Calculated properties

* a-GaZnO (Ga:Zn = 2:1), O atom (neighbours Ga at 1.83 Å (which has 3 O), Ga at 1.88 Å (4 O), Zn at 2.17 Å (4 O); 3.16 Å from the defect) at an O vacancy holding one H (charge 0; as H on metal; the missing O was bonded to 2 Ga and 2 Zn; nearest metals Ga at 1.8 Å, Ga at 2.0 Å, Zn at 2.1 Å, Zn at 2.7 Å and Zn at 2.8 Å): r2SCAN (remark: not checked against measurements; a learned potential made the glass; this form is never the stable one in HSE06) ¹⁷O isotropic hyperfine coupling constant -54.2 MHz, smallest-magnitude principal component of the oxygen-17 hyperfine interaction -47.2 MHz, principal ¹⁷O HFCC (middle in magnitude) -47.3 MHz, largest-magnitude principal component of the oxygen-17 hyperfine interaction -68.1 MHz
* a-InGaZnO (In:Ga:Zn = 2:1:1), O atom (neighbours Zn at 1.93 Å (which has 3 O), In at 2.07 Å (4 O), In at 2.14 Å (6 O); 2.59 Å from the defect) at an O vacancy with one H 2.0 Å away (charge 0; as H on metal; the missing O was bonded to 1 In, 1 Ga and 1 Zn; the metals nearest to the vacant site are Ga at 1.7 Å, In at 2.3 Å, Zn at 2.6 Å, Zn at 2.9 Å and Ga at 3.4 Å): LAK on r2SCAN geometries (remark: not checked against measurements; a learned potential made the glass; this form is never the stable one in HSE06) ¹⁷O isotropic hyperfine coupling constant -23.3 MHz, smallest-magnitude principal component of the oxygen-17 hyperfine interaction -12.1 MHz, principal ¹⁷O HFCC (middle in magnitude) -12.7 MHz, largest-magnitude principal component of the oxygen-17 hyperfine interaction -45.1 MHz
* a-InGaZnO (In:Ga:Zn = 1:2:1), O atom (neighbours Ga at 1.85 Å (which has 4 O), Ga at 1.88 Å (4 O), Zn at 2.05 Å (5 O); 2.89 Å from the defect) at an O vacancy with one H 3.7 Å away (charge 0; as H on metal; the missing O was bonded to 1 In and 2 Ga; the metals nearest to the vacant site are In at 1.7 Å, Ga at 1.8 Å, In at 2.7 Å, Ga at 2.8 Å and Ga at 3.2 Å): LAK on r2SCAN geometries (remark: not checked against measurements; a learned potential made the glass; it may ionize in a larger cell; this form is never the stable one in HSE06) ¹⁷O isotropic hyperfine coupling constant -103 MHz, smallest-magnitude principal component of the oxygen-17 hyperfine interaction -91.0 MHz, principal ¹⁷O HFCC (middle in magnitude) -92.0 MHz, largest-magnitude principal component of the oxygen-17 hyperfine interaction -125 MHz
* low-density amorphous InGaZnO₄ (5.24 g/cm³), O atom (neighbours Zn at 1.98 Å (which has 4 O), Zn at 1.99 Å (4 O), In at 2.20 Å (3 O), In at 2.30 Å (6 O); 5.43 Å from the defect) at an O vacancy holding one H (charge 0; as H on metal; the missing O was bonded to 2 Ga and 1 Zn; nearest metals Zn at 1.8 Å, Ga at 2.0 Å, Ga at 2.8 Å, Ga at 3.7 Å and Ga at 4.0 Å): r2SCAN (remark: not checked against measurements; a learned potential made the glass; this form is never the stable one in HSE06) ¹⁷O isotropic hyperfine coupling constant -75.0 MHz, smallest-magnitude principal component of the oxygen-17 hyperfine interaction -64.0 MHz, principal ¹⁷O HFCC (middle in magnitude) -64.0 MHz, largest-magnitude principal component of the oxygen-17 hyperfine interaction -97.0 MHz
* amorphous In-Ga oxide (In:Ga = 2:1), O atom (neighbours In at 2.14 Å (which has 3 O), In at 2.18 Å (5 O), In at 2.19 Å (6 O), In at 2.39 Å (6 O); 2.81 Å from the defect) at an O vacancy holding one H (charge 0; as H on metal; the missing O was bonded to 2 In and 2 Ga; nearest metals Ga at 1.9 Å, Ga at 2.1 Å, In at 2.2 Å, In at 2.6 Å and Ga at 3.4 Å): r2SCAN (remark: not checked against measurements; a learned potential made the glass; the structure isn't a minimum in HSE06; it may ionize in a larger cell; this form is never the stable one in HSE06) ¹⁷O isotropic hyperfine coupling constant -91.0 MHz, smallest-magnitude principal component of the oxygen-17 hyperfine interaction -77.0 MHz, principal ¹⁷O HFCC (middle in magnitude) -77.0 MHz, largest-magnitude principal component of the oxygen-17 hyperfine interaction -120 MHz
* a-InGaO (In:Ga = 1:1), O atom (neighbours Ga at 2.07 Å (which has 5 O), In at 2.17 Å (6 O), In at 2.20 Å (6 O), In at 2.34 Å (4 O); 4.18 Å from the defect) at an O vacancy holding one H (charge 0; as H on metal; the missing O was bonded to 1 In and 2 Ga; nearest metals In at 2.1 Å, Ga at 2.1 Å, Ga at 2.2 Å, Ga at 3.1 Å and In at 3.4 Å): LAK on r2SCAN geometries (remark: not checked against measurements; a learned potential made the glass; this form is never the stable one in HSE06) ¹⁷O isotropic hyperfine coupling constant -81.0 MHz, smallest-magnitude principal component of the oxygen-17 hyperfine interaction -71.0 MHz, principal ¹⁷O HFCC (middle in magnitude) -71.0 MHz, largest-magnitude principal component of the oxygen-17 hyperfine interaction -103 MHz
* a-InGaZnO (In:Ga:Zn = 1:1:2), O atom (neighbours Ga at 1.88 Å (which has 3 O), Ga at 1.88 Å (4 O), In at 2.17 Å (4 O); 5.83 Å from the defect) at an O vacancy (charge +1; the missing O was bonded to 2 Ga and 1 Zn; nearest metals Ga at 1.9 Å, Zn at 2.3 Å, Ga at 2.4 Å, Zn at 3.1 Å and Ga at 3.5 Å): HSE06 on r2SCAN geometries (remark: not checked against measurements; a learned potential made the glass; this form is never the stable one in HSE06) ¹⁷O isotropic hyperfine coupling constant -111 MHz, smallest-magnitude principal component of the oxygen-17 hyperfine interaction -101 MHz, principal ¹⁷O HFCC (middle in magnitude) -101 MHz, largest-magnitude principal component of the oxygen-17 hyperfine interaction -131 MHz
* amorphous In-Zn oxide (In:Zn = 5:1), O atom (neighbours In at 2.14 Å (which has 6 O), In at 2.19 Å (6 O), In at 2.21 Å (6 O), In at 2.24 Å (4 O); 2.81 Å from the defect) at an O vacancy with one H 2.5 Å away (charge 0; as H on metal; the missing O was bonded to 3 In and 1 Zn; the metals nearest to the vacant site are In at 2.0 Å, In at 2.4 Å, In at 2.5 Å, In at 2.5 Å and Zn at 3.7 Å): r2SCAN (remark: not checked against measurements; a learned potential made the glass; it may ionize in a larger cell; this form is never the stable one in HSE06) ¹⁷O isotropic hyperfine coupling constant -64.4 MHz, smallest-magnitude principal component of the oxygen-17 hyperfine interaction -54.1 MHz, principal ¹⁷O HFCC (middle in magnitude) -54.4 MHz, largest-magnitude principal component of the oxygen-17 hyperfine interaction -84.8 MHz
* a-InZnO (In:Zn = 1:5), O atom (neighbours Zn at 1.99 Å (which has 4 O), Zn at 2.01 Å (3 O), Zn at 2.02 Å (4 O), In at 2.19 Å (5 O); 2.57 Å from the defect) at an O vacancy with one H 3.3 Å away (charge 0; as H on metal; the missing O was bonded to 4 Zn; the metals nearest to the vacant site are In at 1.8 Å, Zn at 2.0 Å, Zn at 2.1 Å, In at 2.5 Å and Zn at 3.4 Å): HSE06 on r2SCAN geometries (remark: not checked against measurements; a learned potential made the glass; it may ionize in a larger cell; this form is never the stable one in HSE06) ¹⁷O isotropic hyperfine coupling constant -75.6 MHz, smallest-magnitude principal component of the oxygen-17 hyperfine interaction -64.4 MHz, principal ¹⁷O HFCC (middle in magnitude) -64.7 MHz, largest-magnitude principal component of the oxygen-17 hyperfine interaction -97.6 MHz
* a-InGaZnO (In:Ga:Zn = 2:3:1), O atom (neighbours Ga at 1.89 Å (which has 5 O), Zn at 1.99 Å (5 O), In at 2.07 Å (3 O); 2.92 Å from the defect) at an O vacancy holding one H (charge 0; as H on metal; the missing O was bonded to 1 In and 2 Ga; nearest metals Ga at 1.8 Å, Ga at 2.0 Å, In at 2.5 Å, In at 2.6 Å and Ga at 3.5 Å): r2SCAN (remark: not checked against measurements; a learned potential made the glass; it may ionize in a larger cell; this form is never the stable one in HSE06) ¹⁷O isotropic hyperfine coupling constant -60.3 MHz, smallest-magnitude principal component of the oxygen-17 hyperfine interaction -53.5 MHz, principal ¹⁷O HFCC (middle in magnitude) -54.3 MHz, largest-magnitude principal component of the oxygen-17 hyperfine interaction -73.1 MHz
* amorphous In-Ga oxide (In:Ga = 1:5), O atom (neighbours Ga at 1.85 Å (which has 4 O), Ga at 1.96 Å (4 O), Ga at 1.97 Å (4 O); 1.74 Å from the defect) at an O vacancy with one H 3.0 Å away (charge 0; as H on metal; the missing O was bonded to 3 Ga; the metals nearest to the vacant site are Ga at 1.6 Å, Ga at 1.8 Å, Ga at 2.2 Å, Ga at 3.5 Å and Ga at 3.5 Å): r2SCAN (remark: not checked against measurements; a learned potential made the glass; this form is never the stable one in HSE06) ¹⁷O isotropic hyperfine coupling constant -105 MHz, smallest-magnitude principal component of the oxygen-17 hyperfine interaction -94.0 MHz, principal ¹⁷O HFCC (middle in magnitude) -94.0 MHz, largest-magnitude principal component of the oxygen-17 hyperfine interaction -128 MHz
* amorphous Ga-Zn oxide (Ga:Zn = 1:2), O atom (neighbours Zn at 1.93 Å (which has 2 O), Zn at 1.94 Å (4 O), Ga at 2.04 Å (4 O), Zn at 2.14 Å (4 O); 2.66 Å from the defect) at an O vacancy holding one H (charge 0; as H on metal; the missing O was bonded to 1 Ga and 3 Zn; nearest metals Ga at 2.0 Å, Zn at 2.0 Å, Zn at 2.5 Å, Zn at 2.5 Å and Zn at 2.8 Å): r2SCAN (remark: not checked against measurements; a learned potential made the glass; this form is never the stable one in HSE06) ¹⁷O isotropic hyperfine coupling constant -23.7 MHz, smallest-magnitude principal component of the oxygen-17 hyperfine interaction -14.9 MHz, principal ¹⁷O HFCC (middle in magnitude) -15.2 MHz, largest-magnitude principal component of the oxygen-17 hyperfine interaction -41.2 MHz
* amorphous Ga2O3, O atom (neighbours Ga at 1.86 Å (which has 4 O), Ga at 1.95 Å (5 O), Ga at 2.15 Å (5 O); 2.62 Å from the defect) at an O vacancy with one H 3.0 Å away (charge 0; as H on metal; the missing O was bonded to 3 Ga; the metals nearest to the vacant site are Ga at 1.2 Å, Ga at 1.8 Å, Ga at 2.5 Å, Ga at 3.1 Å and Ga at 3.2 Å): HSE06 on r2SCAN geometries (remark: not checked against measurements; a learned potential made the glass; this form is never the stable one in HSE06) ¹⁷O isotropic hyperfine coupling constant -46.7 MHz, smallest-magnitude principal component of the oxygen-17 hyperfine interaction -31.9 MHz, principal ¹⁷O HFCC (middle in magnitude) -32.3 MHz, largest-magnitude principal component of the oxygen-17 hyperfine interaction -75.8 MHz
* a-InGaZnO (In:Ga:Zn = 1:4:1), O atom (neighbours Ga at 1.91 Å (which has 3 O), In at 2.10 Å (5 O), In at 2.14 Å (6 O); 2.6 Å from the defect) at an O vacancy with one H 2.2 Å away (charge 0; as H on metal; the missing O was bonded to 3 Ga; the metals nearest to the vacant site are Ga at 1.6 Å, Ga at 1.7 Å, Ga at 2.4 Å, Ga at 3.7 Å and Ga at 3.7 Å): LAK on r2SCAN geometries (remark: not checked against measurements; a learned potential made the glass; this form is never the stable one in HSE06) ¹⁷O isotropic hyperfine coupling constant -0.1 MHz, smallest-magnitude principal component of the oxygen-17 hyperfine interaction 3.6 MHz, principal ¹⁷O HFCC (middle in magnitude) 5.0 MHz, largest-magnitude principal component of the oxygen-17 hyperfine interaction -8.8 MHz
* amorphous In-Ga-Zn oxide (In:Ga:Zn = 10:1:1), O atom (neighbours Ga at 1.85 Å (which has 4 O), In at 2.05 Å (4 O), In at 2.46 Å (6 O); 3.06 Å from the defect) at an O vacancy (charge +1; the missing O was bonded to 3 In; nearest metals In at 2.2 Å, In at 2.3 Å, In at 2.8 Å, Zn at 3.6 Å and In at 3.7 Å): LAK on r2SCAN geometries (remark: not checked against measurements; a learned potential made the glass; it may ionize in a larger cell; this form is never the stable one in HSE06) ¹⁷O isotropic hyperfine coupling constant -42.6 MHz, smallest-magnitude principal component of the oxygen-17 hyperfine interaction -32.7 MHz, principal ¹⁷O HFCC (middle in magnitude) -33.1 MHz, largest-magnitude principal component of the oxygen-17 hyperfine interaction -62.0 MHz
* a-GaZnO (Ga:Zn = 1:5), O atom (neighbours Ga at 1.89 Å (which has 3 O), Zn at 1.94 Å (4 O), Zn at 2.08 Å (4 O), Zn at 2.18 Å (4 O); 3.07 Å from the defect) at an O vacancy holding one H (charge 0; as H on metal; the missing O was bonded to 2 Ga and 1 Zn; nearest metals Ga at 1.8 Å, Ga at 1.8 Å, Zn at 1.9 Å, Zn at 3.3 Å and Zn at 3.4 Å): r2SCAN (remark: not checked against measurements; a learned potential made the glass; it may ionize in a larger cell; this form is never the stable one in HSE06) ¹⁷O isotropic hyperfine coupling constant -60.0 MHz, smallest-magnitude principal component of the oxygen-17 hyperfine interaction -49.3 MHz, principal ¹⁷O HFCC (middle in magnitude) -49.6 MHz, largest-magnitude principal component of the oxygen-17 hyperfine interaction -81.1 MHz
* a-GaZnO (Ga:Zn = 5:1), O atom (neighbours Ga at 1.89 Å (which has 5 O), Ga at 1.91 Å (3 O), Ga at 2.03 Å (5 O), Zn at 2.38 Å (5 O); 2.5 Å from the defect) at an O vacancy with two H 2.3 and 2.4 Å away (charge +1; as H2; the missing O was bonded to 3 Ga; the metals nearest to the vacant site are Ga at 1.7 Å, Ga at 2.6 Å, Ga at 2.8 Å, Ga at 2.9 Å and Ga at 3.4 Å): HSE06 on r2SCAN geometries (remark: not checked against measurements; a learned potential made the glass; this form is never the stable one in HSE06) ¹⁷O isotropic hyperfine coupling constant -65.7 MHz, smallest-magnitude principal component of the oxygen-17 hyperfine interaction -55.3 MHz, principal ¹⁷O HFCC (middle in magnitude) -56.1 MHz, largest-magnitude principal component of the oxygen-17 hyperfine interaction -85.6 MHz
* a-InGaZnO (In:Ga:Zn = 2:1:2), O atom (neighbours Ga at 1.79 Å (which has 3 O), Zn at 1.91 Å (4 O), In at 2.15 Å (5 O); 2.91 Å from the defect) at an O vacancy with one H 3.8 Å away (charge 0; as H on metal; the missing O was bonded to 2 In and 1 Zn; the metals nearest to the vacant site are Zn at 1.6 Å, Ga at 1.8 Å, Zn at 2.2 Å, Zn at 3.1 Å and In at 3.1 Å): r2SCAN (remark: not checked against measurements; a learned potential made the glass; this form is never the stable one in HSE06) ¹⁷O isotropic hyperfine coupling constant -43.2 MHz, smallest-magnitude principal component of the oxygen-17 hyperfine interaction -30.2 MHz, principal ¹⁷O HFCC (middle in magnitude) -30.5 MHz, largest-magnitude principal component of the oxygen-17 hyperfine interaction -68.9 MHz